DFT results

We ran DFT-PBEsol on aluminum orthoniobate (Pbcn, No. 60) (+2.4% biaxial strain parallel to (001)) (remark: without LO-TO splitting) and found that its maximum zone-center phonon frequency (no LO-TO splitting) is 811 cm^-1.